{"formula": "amorphous gallium zinc oxide with an atomic Ga:Zn ratio of 5:1", "case": "O atom (bonded to 2 Ga and 1 Zn; 2.79 Å from the defect) at an O vacancy (charge +2; the missing O was bonded to 2 Ga and 1 Zn; nearest metals Zn at 2.1 Å, Ga at 2.4 Å, Ga at 2.6 Å, Ga at 2.9 Å and Ga at 3.2 Å)", "xc": "r2SCAN", "remark": "not checked against measurements; a learned potential made the glass; without the cell's charged background, about 0.2 eV higher per unit of positive charge; with the core hole its sign may differ", "initial-state O 1s core-level binding energy shift relative to the O average in the defect-free film [eV]": 0.35, "initial-state oxygen 1s core-electron binding energy minus that of the same atom without the defect [eV]": 0.29}
{"formula": "amorphous multicomponent oxide with In, Ga and Zn cations in a mole ratio of 3:1:1", "case": "O atom (bonded to 3 In and 1 Zn; 3.56 Å from the defect) at interstitial H (charge -1; as a hydroxyl; nearest metals Zn at 2.5 Å, In at 2.6 Å, In at 2.6 Å, Ga at 2.6 Å and In at 2.9 Å)", "xc": "r2SCAN", "remark": "not checked against measurements; a learned potential made the glass; metals trap two of the electrons, and in HSE06 such forms are almost never as stable as charge +1; includes a lasting rearrangement of the glass; without the cell's charged background, about 0.2 eV higher per unit of positive charge; with the core hole its sign may differ", "initial-state O 1s core-level binding energy shift relative to the O average in the defect-free film [eV]": 0.19, "initial-state oxygen 1s core-electron binding energy minus that of the same atom without the defect [eV]": 0.07}
{"formula": "amorphous InGaZnO4", "case": "O atom (bonded to 2 Ga and 1 Zn; 3.21 Å from the defect) at an O vacancy with one H 2.1 Å away (charge -1; as H on metal; the missing O was bonded to 1 Ga and 2 Zn; the metals nearest to the vacant site are Zn at 1.4 Å, Ga at 1.6 Å, Zn at 2.8 Å, Zn at 3.4 Å and Zn at 3.6 Å)", "xc": "r2SCAN", "remark": "not checked against measurements; a learned potential made the glass; metals trap two of the electrons, and in HSE06 such forms are almost never as stable as charge +1; without the cell's charged background, about 0.2 eV higher per unit of positive charge; with the core hole its sign may differ", "initial-state O 1s core-level binding energy shift relative to the O average in the defect-free film [eV]": -0.26, "initial-state oxygen 1s core-electron binding energy minus that of the same atom without the defect [eV]": -0.63}
{"formula": "amorphous In-Ga-Zn oxide (In:Ga:Zn = 1:4:1)", "case": "O atom (bonded to 2 Ga and 1 Zn; 3.69 Å from the defect) at an O vacancy holding one H (charge -1; as H on metal; the missing O was bonded to 3 Ga; nearest metals Ga at 1.7 Å, Ga at 1.7 Å, Ga at 1.7 Å, Ga at 3.5 Å and Ga at 3.7 Å)", "xc": "r2SCAN", "remark": "not checked against measurements; a learned potential made the glass; metals trap two of the electrons, and in HSE06 such forms are almost never as stable as charge +1; without the cell's charged background, about 0.2 eV higher per unit of positive charge; with the core hole its sign may differ", "initial-state O 1s core-level binding energy shift relative to the O average in the defect-free film [eV]": -0.11, "initial-state oxygen 1s core-electron binding energy minus that of the same atom without the defect [eV]": -0.08}